Bi1 Na1 S1 Se1 (space group I4$_{1}$md, No. 109), -0.5% biaxial strain in the (110) plane
functional: PBE
volume: 25 Å^3/atom